Calculated properties

compound	symmetry	method	result	measured
Ir5Fe	P4/mmm	r2SCAN	shear modulus 198 GPa; Young's modulus 495 GPa; Poisson ratio 0.25; density 20.3 g/cm³; hydrostatic bulk modulus 326 GPa; universal anisotropy index 0.22	-
In2CaS4	Imma	HSE06	calculated least direct gap 1.38 eV; calculated band gap with spin-orbit coupling 1.38 eV	In2CaS4 (Fd-3m): band gap = 1.98 eV, optical gap = 2.03 eV (powder, direct, hydrothermal microspheres, UV-Vis DRS Tauc plot)
ZnLa5Se4	I4/mmm	r2SCAN+rVV10	colour CIELAB (L*) 66; colour CIELAB (a*) 7; colour CIELAB (b*) 18; colour CIELAB (C*) 20	-
Ga3Ir4NiY2	P-4m2	r2SCAN	magnetisation 0.049 T; spin polarisation at Fermi level -27 %	-
Cs2KI3	P-3m1	r2SCAN + spin-orbit coupling	valence spin splitting 0.00 meV; valence spin splitting coefficient α 0.00 eV Å; conduction spin splitting 0.00 meV; conduction spin splitting coefficient α 0.00 eV Å	-
MgMnMo2N4	P2/c	r2SCAN	volume 9.9 Å³/atom	-
GaCaSb	Pnma	r2SCAN+rVV10	electron mass (along b) 0.64 m_e; electron mass (along c) 0.65 m_e; electron mass (along a) 1.1 m_e	-
In4HgI2Br2	C2/m	r2SCAN+rVV10 shifted to the HSE06 gap	refractive index at 589 nm (at 5° from c) 2.94; refractive index at 589 nm (along b) 3.59; refractive index at 589 nm (nearly perpendicular to the bc plane) 3.58	-
BaPbB2O6	R-3	r2SCAN	hole mass (in the ab plane) 3.4 m_e; hole mass (along c) 7.5 m_e	-
Sr2YbReO6	Fm-3m	r2SCAN	nearest neighbours (Re–O) 1.93 Å; nearest neighbours (Yb–O) 2.17 Å; nearest neighbours (Sr–O) 2.91 Å	-
AuCsSe	Cmcm	r2SCAN+rVV10	calculated least direct gap 2.30 eV; calculated band gap with spin-orbit coupling 1.93 eV	-
CaCsPS4	P21/m	HSE06	calculated least direct gap 3.88 eV; calculated band gap with spin-orbit coupling 3.79 eV	-